Simulation summary

formula & symmetry & method & result \\
\hline
AgPtLaCa & Amm2 & r²SCAN & La NQCC (absolute value) 22.0 MHz; maximum lanthanum nuclear quadrupole resonance (NQR) frequency 4.62 MHz; V$_{zz}$ at the Ag nucleus 4.41 ×10²¹ V/m²; EFG asymmetry parameter η at the Ag site 0.81 \\
CaBaGeSe$_{4}$ & P2$_{1}$/m & r²SCAN+rVV10 & V$_{zz}$ at the Ba nucleus 4.73 ×10²¹ V/m²; EFG asymmetry parameter η at the Ba site 0.95; Ba NQCC (absolute value) 27.0 MHz; maximum barium nuclear quadrupole resonance (NQR) frequency 15.4 MHz; V$_{zz}$ at the Ca nucleus 1.75 ×10²¹ V/m²; EFG asymmetry parameter η at the Ca site 0.76 \\